crystal & symmetry & theory & remark & phonon-limited resistivity at 295 K [μΩ cm] & phonon-limited resistivity at 373 K [μΩ cm] \\
\hline
Au2ScAl & Fm-3m & RPBE + Boltzmann transport & the same calculation in r2SCAN missed its lab check; the phonons aren't converged; the lattice has imaginary phonons at 295 K in one or more functionals & 33.4 & 41.8 \\